When the band of the bend of SiH bonded to Ge and two Si (2 modes per cell) at the reacting site after the step Cl* + H* → HCl(g) (with one atom from each of two neighbouring top atoms that aren't dimerised (SiH-Cl and GeH-H); each site atom also has an outer H) on (2×1) Si(001) with H termination everywhere else (supercell cross-section 2.4 nm²) is calculated with rev-vdW-DF2 (remark: not checked against measurements; the product may have lower forms), the infrared intensity (per cell, field normal to the surface) is 0.1 km/mol.